Calculated properties

| crystal | symmetry | system | theory | remark | result |
|---|---|---|---|---|---|
| amorphous InGaZnO4 | - | O atom (bonded to 3 In and 1 Ga; 3.04 Å from the defect) at interstitial H (charge +1; as a hydroxyl; nearest metals In at 2.4 Å, In at 2.6 Å, Ga at 2.9 Å, In at 3.0 Å and Ga at 3.1 Å) | r2SCAN | such values missed their lab check; a learned potential made the glass | quadrupole coupling C_Q of ¹⁷O 1.86 MHz; field-gradient asymmetry η 0.30 |
| amorphous In2O3 | - | In atom (bonded to 6 O; 2.66 Å from the defect) (the higher in coupling of 2 such) at an O vacancy holding two H (charge +2; as one H on metal and a hydroxyl; the missing O was bonded to 4 In; nearest metals In at 2.0 Å, In at 2.3 Å, In at 2.4 Å, In at 3.0 Å and In at 3.7 Å) | LAK on r2SCAN geometries | such values missed their lab check, which had only other elements; a learned potential made the glass | quadrupole coupling C_Q of ¹¹⁵In 217 MHz |
| Hf(NEtMe)4 adsorbed on hydroxylated monoclinic HfO2(-111), with 2.3 terminal OH and 2.3 bridging OH per nm² | - | coverage 0.76 per nm², intact | ωB97M-V//r2SCAN+rVV10 | not checked against measurements | adsorption energy (negative if bound) -2.80 eV |
| one O atom filling a monovacancy 2.2 Å beneath the W(110) surface | - | O relaxes off the site | rev-vdW-DF2 | - | height of O above the clean surface's top atoms -1.24 Å; displacement of O from the lattice site 1.31 Å; distance from O to the nearest W 2.10 Å; Bader charge of O -1.17 e; largest displacement of a host atom 0.29 Å |
| HfO2:Sr (Pca2₁, 6.25% cation-site substitution, 3.12% of O sites vacant for charge balance) | - | stress-free, one quasi-random Hf30Sr2O62 cell, uniform polarization reversal with the polar and spacer layers swapping roles | PBEsol | the same calculation in r2SCAN+rVV10 missed its lab check; real films switch at far lower fields | intrinsic coercive field from the path's steepest slope (forward) 7.3 MV/cm; intrinsic coercive field from the path's steepest slope (backward) 4.6 MV/cm |
| Si (elemental silicon) | Fd-3m | Si-site In impurity at the 90-degree Shockley partial dislocation, Burgers vector 1/6⟨112⟩, line along ⟨110⟩, glide plane (111), core structure: glide set, with the single-period reconstruction, one defect per 15.4 Å of line | r2SCAN | this method missed its lab check | binding energy to the dislocation (positive if they attract, charge -1) 0.72 eV; binding energy to the dislocation (positive if they attract, charge 0) 0.65 eV |
| a-SiO2 | - | one N2 molecule, at one cell's bottleneck, in a ring of 7 Si and 7 O atoms, centred 2.08 Å from the nearest atom of the undisturbed glass, closest contact N to O 2.65 Å | r2SCAN on r2SCAN+rVV10 geometries | not checked against measurements; a learned potential made the glass | barrier to permeation (highest point of the easiest path through the glass, relative to the free gas) 1.07 eV; barrier to diffusion (highest point of the easiest path through the glass, relative to the lowest site) 1.12 eV |
| gas-phase reaction SiBr2I2 → SiBr2I + I | - | - | r2SCAN+rVV10//PBE0-D3(BJ) | - | reaction enthalpy at 298 K 266.0 kJ/mol |
| amorphous mixed oxide of indium, gallium and zinc in the atomic proportions 4:2:3 | - | O atom (bonded to 2 In, 1 Ga and 1 Zn at 1.85 to 2.21 Å), defect-free, quenched sample 5 | r2SCAN with semicore states | such values missed their lab check; a learned potential made the glass | quadrupole coupling C_Q of ¹⁷O 2.48 MHz |
| gaseous MoCl3 | - | - | ωB97M(2)//PBE0-D3(BJ) | - | energy of the broken-symmetry doublet relative to the quartet 66.1 kJ/mol |
| bare Mo(110) versus amorphous HfO2 with 6.7 F per nm² | - | initial uptake of MoF6 with no inhibitor, precursor at 10 Pa | transition-state theory on optB88-vdW//r2SCAN+rVV10 (no better than guessing on published processes) | r2SCAN+rVV10 missed its lab check on sticking probabilities; first steps on ideal surfaces, not a film's selectivity; one patch of a glass that a learned potential made; the slab has a lower form; this approach missed its lab check on selectivity; uptake on Mo(110) may be too high | log10 of the uptake rate on Mo(110) over that on fluorinated HfO2 (250 °C) 0.0 |
| RuCp2 adsorbed on bare Pd(111) | - | coverage 0.95 per nm², intact | rev-vdW-DF2 | the same calculation in r2SCAN+rVV10 missed its lab check | adsorption energy (negative if bound) -0.94 eV |